Simulation summary

1. the gas-phase dissociative electron attachment e⁻ + Mg(allyl)2 → Mg(allyl)⁻ + allyl: PBE0-D3(BJ)//ωB97X-D3(BJ) (remark: not checked against measurements) 0 K thermochemical threshold energy 1.09 eV
2. Sn_Ga-H complex near the a-Al2O3/a-InGa3Zn2O8 interface, 0.7 Å into the amorphous InGa3Zn2O8 from interface 1: HISS (remark: one site in one model; the glass itself may hold the carrier; an unsure charge correction; the same calculation in HSE06 missed its lab check) +2/0 trap level above the valence band edge of amorphous InGa3Zn2O8 3.39 eV
3. clean (100)-oriented TiN surface, Ga atom (bonded to 3 C, and to N of the surface) of intact adsorbed GaMe3, coverage 0.86 per nm²: r2SCAN ΔSCF on r2SCAN+rVV10 geometries (remark: not checked against measurements) initial-state part of the Ga 2p3/2 shift (relative to Ga bonded to 3 C in gaseous GaMe3, after adding the adsorbate-free surface's work function) -0.67 eV
4. (2,4-dimethylpentadienyl)(ethylcyclopentadienyl)ruthenium adsorbed on bare monoclinic WO3(001), coverage 0.92 per nm², intact: r2SCAN+rVV10 (remark: the gap nearly closes, so it's sensitive to the cell and method) shortest nonbonded H···W distance between adsorbate H and surface W 2.89 angstrom, maximum adsorption-induced Ru–C bond length change 0.052 angstrom, largest adsorption-induced change in C-C bond length -0.011 angstrom
5. bare Mo(110), surface Mo atom (bonded to 10 Mo, and to S of the adsorbate; 0.1 Å above the adsorbate-free surface's top heavy atom; one of 2 alike) beside intact adsorbed MeSH, coverage 0.89 per nm²: r2SCAN+rVV10 (remark: at best metastable, as a reacted form is lower) minimum Mo–Mo bond length 2.68 angstrom, maximum Mo–Mo bond length 3.16 angstrom, distance from surface Mo to the bonded S atom of the adsorbate 2.44 angstrom
6. the reaction COH* → CO* + H* on Si-terminated MnP-type RhSi(011) (axes b < a < c): rev-vdW-DF2 (remark: this method missed its lab check) Ea from the adsorbed reactant 0.33 eV
7. gas-phase dissociative electron attachment e⁻ + Cu(acac)(NCMe) → Cu(acac)⁻ + MeCN, NCMe: acetonitrile, acac: acetylacetonato: ωB97M-V//ωB97X-D3(BJ) (remark: not checked against measurements) 0 K thermochemical threshold energy 0.80 eV
8. wurtzite-type AlN with lanthanum substituted on 33.3% of the cation sites, (0001) film at -2% biaxial strain, one quasi-random Al32La16N48 cell, uniform polarization reversal through the layered hexagonal structure: r2SCAN+rVV10 cell volume per cation at the saddle point 28.76 Å³, c/a ratio in the transition-state geometry 1.831, computed energy band gap (at the transition state) 1.6 eV
9. bare W(110), reaction Hf(OiPr)4 → Hf(OiPr)3* + OiPr* (Hf(OiPr)4 = tetraisopropoxohafnium) at a full inhibitor layer of acetic acid (bound by AcOH → C2H3O2* + ½ H2; 7.4 per nm²), 1.48 nm² cell: r2SCAN+rVV10 (remark: not checked against measurements; from a constrained structure, not a true saddle) apparent activation energy relative to the separated reactants 8.08 eV, surface reaction barrier starting from the adsorbed state 8.98 eV, change in transition-state energy on inhibition, inhibited minus uninhibited, most favourable site on each surface 11.56 eV
10. Al substituting for Ti at the coincidence interface of C54 TiSi2(001) with Si-terminated 3C-SiC(111), substituting for Ti 1.1 Å from the interface plane, one solute atom per 0.59 nm², matched at 3:7 surface cells, rotated by 10.7°, SiC strained by 1.6% and 1%, with a the shortest axis and c the longest: DFT-r2SCAN (remark: not checked against measurements; an idealized interface, with no sites tried inside the SiC) ΔE_seg from a substitutional site in bulk TiSi2 (negative = attractive) -1.17 eV
11. bare C54-TiSi2(001), C atom (bonded to H and 2 C; one of 5 alike) of intact adsorbed aniline, coverage 0.64 per nm²: r2SCAN ΔSCF on r2SCAN+rVV10 geometries (remark: not checked against measurements; the thin slab distorts; the surface is metastable, as it has a lower form; a bond of the surface opens) work-function-corrected C 1s binding-energy shift (φ of the adsorbate-free surface added) relative to C bonded to H and 2 C in the free aniline molecule, with bonds of 1.39 and 1.40 Å to heavy atoms -1.34 eV, initial-state part of the C 1s shift (relative to C bonded to H and 2 C in gaseous aniline, 1.39 and 1.40 Å from its heavy neighbours, after adding the adsorbate-free surface's work function) 1.26 eV, final-state (screening) part of the C 1s shift (relative to C bonded to H and 2 C in gaseous aniline, 1.39 and 1.40 Å from its heavy neighbours, after adding the adsorbate-free surface's work function) -2.60 eV
12. amorphous phase of InGaZnO4, reaction Ga-O + H2 → Ga-H + H-O of one molecule with one Ga-O bond, at one 1.86 Å bond picked as typical, with the attacked Ga bonded to 4 O, and the leaving O to 2 Ga, 1 Zn and 1 In at angles of 83°, 98° and 116° to the bond: rev-vdW-DF2 on r2SCAN+rVV10 geometries (remark: not checked against measurements; a learned potential made the glass; the search is unsure in glasses with a metal) initial-state energy (molecule next to the bond) referenced to the free gas and the bare glass 1.04 eV
13. Cu (111), bare, tricarbonyl(2,3-dimethylbutadiene)ruthenium adsorbed on a full inhibitor layer of pyridine (bound by pyridine → C5H4N* + ½ H2; 4.7 per nm²), 1.48 nm² cell: transition-state theory on optB88-vdW//r2SCAN+rVV10 (remark: not checked against measurements; with estimated vibrations) log10[k_des,mol (s⁻¹)] at 150 °C 12.0
14. first intermediate in the cleavage of the Sc–O bond of the Sc2O3 cluster model Sc(OH)F(H2O)-OSc(OH)2(H2O) by H3PO4 in aqueous solution, 3 further explicit waters, etchant at 1 mol/L, a path on which the metal first binds the new group; at this point: with the bond whole and a new group other than water on the metal: ωB97M-V/SMD//B3LYP-D4 Sc-O Wiberg bond order (bond to the leaving group) 0.40, IAO atomic charge at the Sc centre 1.42 e, partial charge on the leaving oxygen from intrinsic atomic orbital analysis -0.85 e
15. 4H-SiC (P63mc) at a substitutional B doping level of 3.8×10²⁰/cm³ (0.781% of Si lattice sites), periodic array of neutral dopants, site beside 4 C (hexagonal), at the undoped r2SCAN lattice, site symmetry 3m, no spin-orbit coupling: TASK on r2SCAN geometries (remark: not checked against measurements; another form is close in energy, and other methods may prefer it) rms hole–impurity matrix element times supercell volume at momentum transfer 0.31 Å⁻¹, 0.06 eV from the band edge 100 eV Å³
16. a-InGaZnO (In:Ga:Zn = 4:2:3), O atom (bonded to 1 In and 2 Ga; 3.44 Å from the defect) at interstitial H (charge -1; as H on metal; nearest metals In at 1.9 Å, In at 1.9 Å, Zn at 3.5 Å, Zn at 3.5 Å and In at 3.6 Å): HSE06 on r2SCAN geometries (remark: such values missed their lab check; a learned potential made the glass; usually not the lowest form at this charge; includes a lasting rearrangement of the glass) electric quadrupole coupling constant C_Q of the O-17 nucleus 5.10 MHz